Calculated properties

crystal	space group	system	theory	result
tetragonal In6AlP5As2	No. 107	-	DFT-r2SCAN	density of states within about 0.4 eV of the Fermi energy 0.380 states/eV per atom
cubic rhodium aluminide	No. 221	cell parameters taken from NiAl	MACE-MPA-0 (machine-learned potential)	GH 167.5 GPa; E_Hill 431.9 GPa; c11 548.4 GPa; c12 238.4 GPa; c44 176.3 GPa; νH 0.289